## monoclinic hafnium dioxide (P2₁/c), palladium incorporated on the hafnium sublattice (PdHf), net spin moment: 0 μB for charge -2, 1 μB for charge -3
r²SCAN results
remark: the host also self-traps holes; such values missed their lab check
full width at half maximum of the emission band at 0 K for hole capture at charge -3: 0.57 eV